First-principles data

DFT (r2SCAN) predicts that tetragonal Cr4Ru in I4/m, no. 87 (-1% biaxial strain in the (001) plane) has a density of states within about 0.2 eV of the Fermi energy of 1.055 states/eV per atom, a strain energy E_s of 3.959 meV/atom and a mean in-plane normal stress in the tension-positive convention of -5.517 GPa. HISS predicts that tetragonal EuPtSn2Si in I4mm, no. 107 has a density of states within about 0.2 eV of the Fermi energy of 0.210 states/eV per atom, a spin polarisation in the vicinity of the Fermi level of 2.38 % and a largest local magnetic moment (spin contribution) of 6.992 Bohr magnetons. DFT (r2SCAN) predicts that tetragonal Ag2Zn in I4/mmm, no. 139 has a density of states within about 0.2 eV of the Fermi energy of 0.272 states/eV per atom and a Fermi velocity averaged over the Fermi surface of 11.93 10⁵ m/s. MN15-L gives orthorhombic ZrMoN2 in Pmmn, no. 59 a density of states within about 0.2 eV of the Fermi energy of 0.508 states/eV per atom. SG4 gives tetragonal FeSi2 in P4/mmm, no. 123 (-2.4% biaxial strain in the (001) plane, other dimensions held) a density of states within about 0.2 eV of the Fermi energy of 0.358 states/eV per atom, a Fermi velocity averaged over the Fermi surface of 2.842 10⁵ m/s, a strain energy E_s of 21.55 meV/atom and a mean in-plane normal stress in the tension-positive convention of -12.42 GPa. OFR2 predicts that orthorhombic MnFeCoSn in Pmmm, no. 47 (on the lattice of MnCoRuSn) has a density of states within about 0.2 eV of the Fermi energy of 0.968 states/eV per atom, a Fermi velocity averaged over the Fermi surface of 2.321 10⁵ m/s, a spin polarisation in the vicinity of the Fermi level of -28.09 % and a largest local magnetic moment (spin contribution) of 3.245 Bohr magnetons. r2SCAN+SOC gives hexagonal CaZnSn in P63/mmc, no. 194 (on the lattice of BaZnSn) a density of states within about 0.2 eV of the Fermi energy of 0.290 states/eV per atom. BLYP predicts that LaPdIrGe2 in I-4m2 has a density of states within about 0.2 eV of the Fermi energy of 0.848 states/eV per atom.